First-principles data

| Formula | Symmetry | System | Functional | Remark | Result |
|---|---|---|---|---|---|
| NiAuBi2 | P-3m1, trigonal | - | OFR2 | doubtful | average electron speed at the Fermi level 6.254 10⁵ m/s |
| Nb2MoSi6 | C222, orthorhombic | - | PET-OMAD-S (machine-learned potential) | - | E_f -0.62 eV atom⁻¹ |
| HfCo5 | Cmmm, orthorhombic | - | DFT-PBEsol | - | compression modulus 210 GPa |
| Ba2CdB2O6 | C2/m | +3% uniaxial strain along [010] | DFT (LDA) | - | calculated lowest direct bandgap 3.417 eV |
| V4NiPd | Cmmm, orthorhombic | - | DFT (LDA) | doubtful: it includes the strain energy of another functional's geometry | E_f -0.14 eV atom⁻¹ |
| PtTeCl2 | P-1, triclinic | - | rev-vdW-DF2 | doubtful | harmonic mean of the directional hole effective masses 0.842 m0; Hill-averaged shear modulus G_H 13.18 GPa; Young's modulus (Voigt–Reuss–Hill average) 35.67 GPa; Hill-averaged Poisson ratio 0.353 |
| Rb2Au6Se3S | Cm | - | optPBE-vdW | - | cell volume per atom 29.9 Å³ per atom |
| CsK3H4 | I4/mmm, tetragonal | P = 1.5 GPa | DFT-PBEsol | without LO-TO splitting | highest phonon wavenumber at q = 0 (without LO–TO splitting) 771 cm-1 |
| Ca3LaY3O9 | R3, rhombohedral | - | DFT-PBEsol | - | electron effective mass 0.50 m0 |
| CoPtSi4 | P4/mmm, tetragonal | - | DFT-PBEsol | - | cell volume per atom 14.1 Å³ per atom |
| chalcopyrite AgTlSe2 | I-42d | - | PET-OMAD-S (machine-learned potential) | - | compression modulus 48 GPa |
| Ti2Pd2Zn2InAl | P-4m2, tetragonal | - | PET-OMat-S (machine-learned potential) | - | minimum optical phonon frequency ω_min at the Γ point (imaginary modes negative) 38.87 cm-1 |
| LaCoCu2 | R3m, rhombohedral | - | DFT-HSE06 | without LO-TO splitting | highest phonon wavenumber at q = 0 (without LO–TO splitting) 239 cm-1 |
| Ca3Al4Ga2 | P-62m, hexagonal | - | HISS | doubtful | near-Fermi-level density of states (DOS, window half-width ≈ 0.2 eV) 0.258 states/eV per atom |
| Ca3As2P | P-62m, hexagonal | ε_[0001] = -1.5%, uniaxial | DFT-r2SCAN | - | minimum optical phonon frequency ω_min at the Γ point (imaginary modes negative) 93.88 cm-1 |
| ZrHgTe2 | R-3m, rhombohedral | - | LAK | - | near-Fermi-level density of states (DOS, window half-width ≈ 0.2 eV) 0.152 states/eV per atom; average electron speed at the Fermi level 3.780 10⁵ m/s |